{"formula": "SiO2/4H-SiC(1-100) interface", "case": "O atom (bonded to 2 Si at 1.63 to 1.65 Å with an angle of 123°; 3.4 Å from the defect's centre; 0.3 Å into the amorphous SiO2 from the interface) at interstitial H (charge 0; spin moment 1 μB; 0.1 Å into the 4H-SiC from the interface) in a stack", "xc": "PBEsol ΔSCF on HSE06 geometries", "remark": "atoms' shifts narrowly missed their lab check; one small model of the interface; the mean of any spin-split line", "core-level O 1s binding-energy shift (relative to the same atom without the defect) [eV]": -0.01}
{"formula": "amorphous Al2O3 film on amorphous SiO2", "case": "added O atom (bonded to 2 Si at 1.66 to 1.98 Å and 1 Al at 1.91 Å; 0.4 Å into the amorphous SiO2 from the interface) at interstitial O (charge -2; 0.4 Å into the amorphous SiO2 from the interface) in a stack", "xc": "HSE06 ΔSCF", "remark": "atoms' shifts narrowly missed their lab check; one small model of the interface; includes a wider rearrangement of the stack; atoms move off their sites; a lower structure may be missing; includes this model's interface dipole; not converged with the cell's size", "core-level O 1s binding-energy shift (relative to the mean line inside the amorphous Al2O3 without the defect) [eV]": -0.86}